DFT results

Formula	Space group	Case	Theory	Remark	E_surf [J m-2]
Al5P3Se3	Pmm2	(121) surface	r2SCAN meta-GGA	-	0.90
monoclinic Cu2CaSiSeS3(001) slab	Cm	-	r2SCAN meta-GGA	may be polar	0.90